First-principles data

ilmenite (iron(II) titanate); DFT-HSE06; calculated direct band gap 2.42 eV
6H-Ba₃ZnSb₂O₉; RPBE; calculated direct band gap 1.87 eV